We ran HSE06 ΔSCF on r2SCAN+rVV10 geometries on a surface Ta atom (bonded to 5 O, and to Cl of the adsorbate; 1.9 Å below the adsorbate-free surface's top heavy atom) beside reacted SiH2Cl2 (split into ClH2Si (on O) and Cl (on Ta)) on a-Ta2O5 with OH coverage of 4.7 nm⁻² (coverage 0.79 per nm²) (remark: its lab check passed, but had no case like this; one small patch, and a learned potential made the glass; the surface is metastable, as it has a lower form; other products may be lower; less sure for a transition metal in a compound) and found that its binding energy offset of the tantalum 4f7/2 photoemission peak from the substrate's own peak is -0.16 eV. When a near-interface V_Ga for SiO2 on polar-face Al0.25Ga0.75N (3.9 Å into the Al0.25Ga0.75N from interface 2, the N face, (000-1), of Al0.25Ga0.75N against SiO2, at a site bonded to 4 N) is calculated with HSE06 (remark: one site in one model; the defect moves or rebonds away from this site; includes a wider rearrangement of the stack; not converged with the cell's size; this method missed its lab check), the +4/+3 CTL relative to the Al0.25Ga0.75N VBM is 0.12 eV, the (+4/+3) charge transition level below the CBM of Al0.25Ga0.75N is 3.60 eV, the Fermi level above the amorphous SiO2 VBM at which charge states +4 and +3 have equal formation energy is 1.05 eV and the depth of the (+4/+3) defect level below the conduction band edge of amorphous SiO2 is 6.42 eV. We ran PBEsol on adsorbed Ru cluster of size n = 3 on Si(111) whose top Si atoms each carry one H (lowest form found, including any reaction with the surface) (remark: the same calculation in r2SCAN+rVV10 missed its lab check; an atom lies within the surface; the lowest form lies wholly beneath the top layer; it reacts with the surface, and a lower structure may well be missing) and found that its Eb/n relative to isolated adatoms (positive = attractive) is 0.68 eV and its ΔE per atom relative to bulk metal is 0.81 eV. We ran HSE06 ΔSCF on an N atom (bonded to 4 Ga at 1.90 to 2.01 Å; 2.3 Å from the defect's centre; 6.0 Å into the GaN from the interface at the N face (000-1) of GaN) at interstitial H (charge -1; 4.6 Å into the GaN from the interface at the N face (000-1) of GaN) in a stack of Si3N4 on the polar planes of GaN (remark: atoms' shifts narrowly missed their lab check; one small model of the interface) and found that its ΔBE(N 1s) vs. the interior average of defect-free GaN is -0.66 eV. When the platinum interstitial (Pt_{i}) in cubic Al3 In1 P4 in P-43m, No. 215 (an ordered alloy) is calculated with r2SCAN with HSE06 band edges (remark: a lower state may be missing; spin-orbit coupling matters here, and is left out; less sure for a partly filled d or f shell; the host's gap may be too narrow), the ε(+1/0) − Ev is 0.69 eV and the Ec − ε(+1/0) is 1.71 eV. When single N atom on free-standing 1L h-BN with a single B vacancy rimmed by 3 substitutional O atoms (at its deepest site) is calculated with r2SCAN+rVV10 (remark: bonds of the sheet break open; a lower state that displaces an atom of the sheet isn't counted), the distance from the midplane of the sheet is 1.33 Å, the QTAIM charge of N is -0.76 e, the PAW-sphere magnetic moment of N is 0.66 μ_B, the shortest distance from the guest N to the sheet's N is 1.42 Å, the distance from the guest N to the nearest B atom in the sheet is 1.46 Å and the maximum displacement d_max of any atom in the sheet is 1.12 Å. When C on O's site next to Sn on Hf's site in monoclinic HfO2 in P21/c (on the O site with 3 Hf neighbours at a mean 2.08 Å, net spin 0 μB at charge +2 and 1 μB at charge +1, in a metastable form at charge +1) is calculated with r²SCAN (remark: it has rearranged away from the named sites; one charge is never the lowest (negative U); such energies were too low in their lab check), the vertical excitation energy from the defect level to the CBM, initial charge state +1 is 1.84 eV. When an O atom (bonded to 4 In; 2.86 Å from the defect) at interstitial H (charge -1; as H on metal; nearest metals In at 1.7 Å, In at 2.2 Å, In at 2.6 Å, In at 2.8 Å and In at 2.9 Å) in amorphous In2O3 is calculated with HSE06 on r2SCAN geometries (remark: such values missed their lab check; a learned potential made the glass; usually not the lowest form at this charge; the sign means little, as η is near 1), the nuclear quadrupole coupling constant C_Q of ¹⁷O is 1.24 MHz. We ran HSE06 on r2SCAN geometries on a Zn atom (bonded to 4 O; to 3 O without the defect; 2.95 Å from the defect) at an O vacancy holding one H (charge +1; as H on metal; the missing O was bonded to 2 Ga and 1 Zn; nearest metals Ga at 1.8 Å, Ga at 2.7 Å, Zn at 3.0 Å, Zn at 3.5 Å and Ga at 3.6 Å) in amorphous Ga-Zn mixed oxide with a molar Ga-to-Zn ratio of 1:1 (remark: such values missed their lab check; a learned potential made the glass) and found that its C_Q (e²qQ/h) of ⁶⁷Zn is -29.1 MHz. We ran PBEsol on C impurity at the Σ5 (310)[001] symmetric tilt grain boundary in face-centered cubic Au (one solute atom per 0.54 nm²) (remark: the same calculation in r2SCAN missed its lab check) and found that its segregation energy at the most stable site, relative to an interstitial site in bulk Au (negative = favorable segregation) is -1.01 eV. When an O atom (bonded to 2 Ga and 2 Zn; 2.58 Å from the defect) at interstitial H (charge -1; as H on metal; nearest metals Zn at 1.6 Å, Zn at 1.7 Å, Ga at 2.7 Å, Zn at 3.0 Å and Ga at 3.5 Å) in amorphous Ga-Zn mixed oxide with a molar Ga-to-Zn ratio of 1:2 is calculated with HSE06 on r2SCAN geometries (remark: such values missed their lab check; a learned potential made the glass; usually not the lowest form at this charge; includes a lasting rearrangement of the glass), the nuclear quadrupole coupling constant C_Q of ¹⁷O is -2.20 MHz. When the elementary step Mo(CH2CHCHCH2)3* → Mo(CH2CHCHCH2)2(CH2CHCHCH)* + H* on H-covered Mo(110) with 11.4 preadsorbed H atoms per nm² (1.75 nm² cell) is calculated with RPBE//rev-vdW-DF2 (remark: the barrier may be far too high, as the path may not begin at the reactant's lowest pose; the clean surface was searched harder than the layer), the transition-state energy relative to that on the clean surface, both referenced to the gas phase is 4.47 eV.